{"formula": "TiMoCN", "sg": "P4/mmm", "case": "on the lattice of TiZrCN", "xc": "r2SCAN", "mean distance to the nearest neighbour [Å]": 2.233, "mean distance from the Mo site to its 6 nearest neighbours [Å]": 2.242}
{"formula": "VMn2GaO6", "sg": "R3", "case": "+1.6% biaxial strain in the (0001) plane, other dimensions held", "xc": "r2SCAN", "net moment [μB per atom]": 1.0}